Calculations on neutral As on the Ti site in a sheet of Ti2SiAsTe2 (24-atom supercell) with BEEF-vdW yield an average DOS within approximately ±0.4 eV of the Fermi level of 0.382 states/eV per atom. With LDA+SOC, we obtain for a (1 1 0)-oriented FeIr2Rh surface [No. 25] (4.3 Å thick film) (remark: not the ground state) a net magnetic moment μ of 0.66 Bohr magnetons per atom. With LDA, we obtain for neutral S on the Pb site (site 1 of 2) in Pb3SnS4 [No. 38] (24-atom supercell) (remark: doubtful: the moment doesn't fit the electron count, so bands are partly filled on this k-mesh) a total magnetic moment per cell of 1.889 μ_B and a largest local magnetic moment (spin contribution) of 0.450 μ_B. With LDA, we obtain for the (010) surface of Pd4Ni2Ge2Si [Amm2] (16.3 Å film) a WF of 4.93 eV. Calculations on the (110) surface of CrNi5Zn4 [P4/mmm] (5.5 Å film) with MACE-MPA-0 (machine-learned potential) yield a surface energy per unit area of 1.66 J/m². Calculations on CrPt2Al4 [No. 12] with MS-B86bl yield an average DOS within approximately ±0.4 eV of the Fermi level of 0.192 states/eV per atom and a largest local magnetic moment (spin contribution) of 3.082 μ_B. With GGA-PBEsol, we obtain for substitutional Ca on the Ba site in BaYIn2 [No. 123] (on 1 of 8 sublattice sites) an average DOS within approximately ±0.4 eV of the Fermi level of 0.665 states/eV per atom. Calculations on ZnAl3 [No. 123] with HSE yield an average DOS within approximately ±0.2 eV of the Fermi level of 0.327 states/eV per atom. With r²SCAN, we obtain for YbNi2As2 [No. 69] a polycrystalline shear modulus in the Voigt-Reuss-Hill approximation of 47.39 GPa, an E_VRH of 124.0 GPa, a Poisson's ratio (Voigt–Reuss–Hill average) of 0.308, an isotropic aggregate VP of 4.308 km/s, an aggregate shear-wave velocity VS of 2.269 km/s and a Debye temperature ΘD from the average sound velocity of 300.5 K. With GGA-PBEsol, we obtain for CaMnSb2 [No. 129] (remark: not the ground state) a calculated energy band gap of 0.00 eV. With r²SCAN, we obtain for a (1 1 0)-oriented Zr2Pt2AlBi surface [No. 122] (8.9 Å thick film) a surface energy per unit area of 1.71 J/m². Calculations on a (0001)-oriented Rh3In4 surface [No. 166] (14.5 Å thick film) with HSE12s yield a calculated energy band gap of 0.00 eV. With r2SCAN+rVV10, we obtain for substitutional Ir on the Pt site (next to 1 Al, 2 Ge, 4 Pt and 4 Sc) in Sc2Pt4AlGe [No. 38] (on 1 of 12 sublattice sites) an average DOS within approximately ±0.4 eV of the Fermi level of 0.325 states/eV per atom. With r2SCAN+rVV10, we obtain for a (1 1 0)-oriented Fr2NaFeCl6 surface [No. 225] (7.3 Å thick film) a net magnetic moment μ of 0.50 Bohr magnetons per atom. With HISS, we obtain for La5CSe4 [No. 79] an average DOS within approximately ±0.4 eV of the Fermi level of 0.372 states/eV per atom. Calculations on a neutral C interstitial in Nb3Mo13 [Amm2] (32-atom cell) with HSE yield an average DOS within approximately ±0.4 eV of the Fermi level of 0.435 states/eV per atom. Calculations on neutral Cr on the P site (9-fold site) in UCr6P4 [No. 187] (33-atom supercell) with GGA-PBEsol yield an average DOS within approximately ±0.4 eV of the Fermi level of 1.130 states/eV per atom. Calculations on a (1 1 0)-oriented Ti4Ru5Sn surface [No. 123] (8.7 Å thick film) with vdW-DF3-opt1 yield a WF of 4.69 eV. Calculations on neutral Al on the Ga site (site 2 of 3) in ordered Ga0.75Al0.25P0.5As0.5 [No. 6] (32-atom supercell) with GGA-PBEsol yield a calculated largest energy gap near the Fermi level of 1.242 eV and a calculated HOMO-LUMO gap of 1.242 eV. With GGA-PBEsol, we obtain for a (0 1 0)-oriented Ti6WAl5 surface [No. 65] (6.2 Å thick film) a WF of 4.41 eV. With OFR2, we obtain for YbPtSb [F-43m] an average DOS within approximately ±0.4 eV of the Fermi level of 0.658 states/eV per atom. Calculations on substitutional Fe on the Mn site in a sheet of MnS2 (25% Fe substitution) with PBEsol+SOC yield a WF of 5.81 eV. With r2SCAN+rVV10, we obtain for substitutional C on the O site in MgY3O [No. 12] (on 1 of 7 sublattice sites) an average DOS within approximately ±0.4 eV of the Fermi level of 0.639 states/eV per atom. Calculations on Ca2MgSbBi [No. 36] with r²SCAN yield a reciprocal of the direction-averaged inverse hole effective mass of 0.224 m0. Calculations on a (1 0 0)-oriented ordered SnAs0.8P0.2 surface [No. 139] (8.0 Å thick film) with GGA-PBEsol yield a WF of 4.84 eV. Calculations on the (11-20) surface of MgCd2S2Te [P3m1] (10.6 Å film) with HISS+SOC (remark: doubtful: it includes the strain energy of another functional's geometry) yield a surface energy per unit area of 0.32 J/m². Calculations on substitutional Ti on the vanadium site (site 2 of 2) in C14 ZrV2 (on 1 of 24 sublattice sites) with SOGGA yield an average DOS within approximately ±0.4 eV of the Fermi level of 1.695 states/eV per atom. With rev-vdW-DF2, we obtain for neutral Sn on the Ge site in ordered Sn0.4375Ge0.125Si0.4375 [No. 3] (32-atom supercell, elemental reference states) (remark: doubtful: it includes the strain energy of another functional's geometry) an energy of formation of 0.16 eV. Calculations on Co4NiPtAl6 [C2/m] with LDA (remark: doubtful: it includes the strain energy of another functional's geometry) yield a formation energy per atom of -0.68 eV per atom. Calculations on the (100) surface of PdZn3 [I4/mmm] (3.7 Å film) with LDA yield a WF of 4.58 eV. With r2SCAN+SOC, we obtain for substitutional Sb on the Si site (next to 2 Si and 6 Zr) in ZrSi2 [No. 15] (on 1 of 20 sublattice sites) an average DOS within approximately ±0.4 eV of the Fermi level of 0.294 states/eV per atom. With r2SCAN+D3(BJ)+SOC, we obtain for a free-standing 2D crystal of ordered BiSbS1.5Se1.5 [No. 26] (number of layers: 1) (remark: doubtful: this method may have relaxed the cell to another structure than the given one) an IP of 5.56 eV.